CuLiTe (I-4c2), temperature: 600, bands: hse06, doping: 21 by Boltzmann transport at a constant relaxation time (r²SCAN's bands fitted to HSE06's, with spin-orbit coupling) => thermoelectric power for 10²¹ holes/cm³ at 600 K assuming a constant relaxation time 71 μV K⁻¹, conductivity effective mass m*c at 600 K for a hole concentration of 10²¹ cm⁻³ 0.70 m_0, complexity factor Nv*K* for p-type doping of 10²¹ carriers/cm³ at 600 K 2.3, p-type PF_max (600 K, τ = 10 fs) 22.8 μW/(cm K²), maximum p-type power factor along the best axis at 600 K (τ = 10 fs) 23.9 μW/(cm K²), thermoelectric power factor (PF) anisotropy ratio, best/worst axis, with hole doping optimised for the best axis (T = 600 K) 1.1